Calculated properties

formula	space group	system	functional	remark	result
first intermediate in the aqueous cleavage of the Si-N bond of Si(CH3)2(NH2)-NHSiH3 (a cluster model of SiCN) by acid hydrolysis with H3O⁺	-	3 further explicit waters, etchant at 1 mol/L, associative path; at this point: adduct	B3LYP-D4/C-PCM	-	r(Si–N_leaving) 1.771 angstrom; Si-O bond length (entering group) 1.782 angstrom; angle between the newly formed bond and the leaving-group bond 91 °
zinc-blende GaAs	F-43m	Pt on Ga's site, with the pure elements as reservoirs	HSE06	a hybrid suits this metal reservoir poorly; not checked against measurements	midgap formation energy 1.90 eV; thermodynamically stable charge state at EF = E_VBM + Eg/2 0.00 e; E_f(q = +1, EF = E_VBM) 1.61 eV; E_f(q = 0, EF = E_VBM) 1.90 eV; E_f(q = -1, EF = E_VBM) 2.60 eV; E_f(q = -2, EF = E_VBM) 3.78 eV
amorphous phase of In-Ga-Zn-O with 3:1:2 cation stoichiometry	-	O atom (neighbours In at 2.11 Å (which has 6 O), In at 2.17 Å (6 O), In at 2.19 Å (5 O), Zn at 2.23 Å (5 O)), melt-quench model no. 3, without defects, 1 eV smearing, energy calibration from the experimental ZnO peak position	r²SCAN with a full core hole	such values missed their lab check; a learned potential made the glass	O K-edge onset energy (σ = 0.25 Mb) 531.30 eV; O K-edge XAS intensity-weighted average energy (IWAE, 528–548 eV) 538.23 eV; O K-edge XAS peak position (1st of 4 peaks) 533.3 eV; O K-edge XAS peak position (peak 2 of 4) 535.8 eV; O K-edge absorption peak energy (3rd of 4 peaks) 537.7 eV; O K-edge XAS peak position (4th of 4 peaks) 540.4 eV
MgO (magnesium monoxide)	No. 225	O recoil, struck atom bonded to 6 Mg, 184 atoms per cell, 0 K, momentum transfer along [0.59 -0.85 -1], 46° off the direction to a bonded atom, Mg lying 3.5 Å downrange at a lateral offset of 0.8 Å	r²SCAN molecular dynamics	-	maximum displacement of the primary knock-on atom after a recoil of 11.9 eV 1.58 angstrom; maximum displacement of the primary knock-on atom after a recoil of 14.3 eV 1.79 angstrom; maximum displacement of the primary knock-on atom after a recoil of 17.2 eV 2.00 angstrom; maximum displacement of the primary knock-on atom after a recoil of 20.6 eV 2.22 angstrom; maximum displacement of the primary knock-on atom after a recoil of 24.8 eV 2.42 angstrom; maximum displacement of the primary knock-on atom after a recoil of 29.7 eV 2.74 angstrom